Simulation summary

reaction of the F⁻ anion with Ge(OH)2F–OGe(OH)3 (model compound for GeO2) that cleaves the Ge–O linkage in water, microsolvated by 3 extra waters, 1 mol/L etchant, associative route / ωB97M-V/SMD//B3LYP-D4 (remark: this method missed its lab check) / Gibbs energy barrier at 25 °C (largest rise from the reactants or any minimum reached first) 50.6 kJ/mol / log10 of the Eyring rate per bond in s⁻¹ (25 °C, 1 mol/L of etchant) 3.9 / log10 of the second-order Eyring rate constant per bond in L mol⁻¹ s⁻¹ (25 °C, dilute limit) 9.1
the aqueous cleavage of the Si-O bond of SiF3-OB(OH)2 (a cluster model of borosilicate glass) by water, 3 further explicit waters, in pure water, associative path / ωB97M-V/C-PCM//B3LYP-D4 (remark: this method missed its lab check) / Gibbs energy barrier at 25 °C (largest rise from the reactants or any minimum reached first) 34.5 kJ/mol / log10 of the Eyring rate per bond in s⁻¹ (25 °C, in pure water) 6.7